First-principles data

formula & symmetry & case & measured & functional & remark & result \\
\hline
Cu (copper) & R$\bar{3}$m & (10$\bar{1}$1)-oriented surface, 10.8 Å thick layer & Cu (Fm-3m): work function = 4.5 eV (approximate value) & LDA & - & E$_{vac}$ − E$_{F}$ 5.05 eV \\
CdO$_{4}$SiZn & Cm & point defect Au$_{\mathrm{Zn}}$ (3-fold site), substitution level 1/4 & - & r2SCAN & - & ΔE$_{sub}$ 4.56 eV \\
Cu2CdGeSe4 & Pmn21 & - & - & SOGGA & doubtful: it includes the strain energy of another functional's geometry & ΔE$_{f}$ -0.27 eV per atom \\
Sc$_{4}$Y & I4/m & (110)-oriented surface, 10.4 Å thick layer & - & PBEsol & - & E$_{vac}$ − E$_{F}$ 3.10 eV \\
AcBiCsKTe$_{4}$ & P2/m & - & - & BEEF-vdW & - & ΔE$_{f}$ -1.05 eV per atom \\
V$_{8}$Zn & I4/mmm & point defect Mo$_{\mathrm{V}}$ (next to 12 V and 2 Zn), substitution level 1/24 & - & PBEsol & - & DOS within ~0.4 eV of E$_{F}$ 1.232 states/eV per atom \\
GeO$_{4}$Si$_{3}$Sr$_{12}$ & Pm & - & - & MACE-MPA-0 (machine-learned potential) & - & incompressibility 49 GPa \\
InSb3S2Te4 & Pm & - & - & rev-vdW-DF2 & - & ΔE$_{f}$ -0.20 eV per atom \\
Al$_{2}$In$_{5}$P$_{7}$ & P1 & point defect Ga$_{\mathrm{In}}$ (site 3 of 5), substitution level 1/10 & - & LDA & doubtful: it includes the strain energy of another functional's geometry & ΔE$_{sub}$ -0.33 eV \\
Pt$_{9}$ScSn$_{2}$ & P4/mmm & point defect Bi$_{\mathrm{Sn}}$, substitution level 1/4 & - & mBEEF & doubtful: it includes the strain energy of another functional's geometry & ΔE$_{sub}$ 1.90 eV \\
BaGaO$_{8}$P$_{2}$ & C2/m & point defect Ge$_{\mathrm{P}}$, substitution level 1/6 & - & r2SCAN & - & DOS within ~0.4 eV of E$_{F}$ 0.752 states/eV per atom \\
Ag$_{4}$Al$_{3}$ & Immm & neutral point defect Vac$_{\mathrm{Ag}}$ (next to 6 Ag and 6 Al), 35-atom supercell & - & r2SCAN & - & average outward breathing displacement of the defect's nearest neighbours -0.063 Å; displacement d$_{max}$ of the most displaced host atom 0.142 Å \\
NiAsS & Pca21 & (100) surface, 11.2 Å film & - & HSE12s & doubtful: it includes the strain energy of another functional's geometry & γ$_{surf}$ 0.20 J m⁻² \\
La8PtAu2 & C2/m & - & - & HSE06 & - & DOS within ~0.4 eV of E$_{F}$ 0.766 states/eV per atom \\
CGeHf$_{6}$Si$_{2}$Ta$_{2}$ & C2 & - & - & HISS & - & computed band gap E$_{g}$ 0.00 eV \\
La$_{2}$LuO$_{6}$Sc & P$\bar{6}$m2 & point defect Cl$_{\mathrm{O}}$ (next to 3 Lu), substitution level 1/24 & - & DD-r²SCANH & - & total spin magnetic moment of the cell 1 Bohr magnetons; largest on-site spin moment 0.057 Bohr magnetons \\
NiZn$_{3}$Zr & P2$_{1}$/m & - & - & r2SCAN & - & separation of the closest pair of atoms 2.418 Å \\
Mo$_{2}$TaTi$_{3}$ & P4/mmm & - & - & HSE06 & - & computed band gap E$_{g}$ 0.00 eV \\
Mo$_{2}$NbSe$_{2}$Te$_{4}$ & P3m1 & neutral point defect Vac$_{\mathrm{Mo}}$ (site 2 of 2), 36 atoms per supercell, pure elements as reference & - & r²SCAN+SOC & doubtful: it includes the strain energy of another functional's geometry & energy of formation 3.00 eV \\
CSbTi$_{6}$ & R$\bar{3}$ & point defect Bi$_{\mathrm{Sb}}$, substitution level 1/4 & - & PBEsol & - & DOS within ~0.4 eV of E$_{F}$ 0.861 states/eV per atom \\
Mg$_{4}$PtSi$_{2}$ & R$\bar{3}$m & (11$\bar{2}$0)-oriented surface, 6.6 Å thick layer & - & HISS & - & DOS within ~0.2 eV of E$_{F}$ 0.308 states/eV per atom \\
ZrAgAl & P63/mmc & (11-20) surface, 4.5 Å film & - & r2SCAN & - & E$_{vac}$ − E$_{F}$ 4.32 eV \\
As$_{2}$BaRu$_{2}$ & - & film with its surfaces parallel to the (101) planes, thickness ≈ 8 Å, indices referred to the ordered cell, Bi substituted for the outermost As & - & WC & - & computed band gap E$_{g}$ 0.00 eV \\
C$_{2}$Ge$_{6}$Si$_{7}$Sn & Imm2 & neutral point defect Si$_{\mathrm{Ge}}$ (site 1 of 3), 32 atoms per supercell, pure elements as reference & - & AM05 & doubtful: it includes the strain energy of another functional's geometry & energy of formation -0.12 eV \\